[PBEsol] Mn at the (10-11)[1-210] symmetric tilt grain boundary in hcp Ru, 1.52 solute atoms per nm² (remark: the same calculation in r2SCAN missed its lab check): segregation energy from its most stable site in bulk Ru (negative if bound) (most stable site) = -0.32 eV